According to RPBE+U, TiInO$_{3}$ (space group R3c) (remark: doubtful: it includes the strain energy of another functional's geometry) has a Ti$_{2}$O$_{3}$–In$_{2}$O$_{3}$ mixing energy (R-3c endmembers as reference) of 56.51 meV per atom.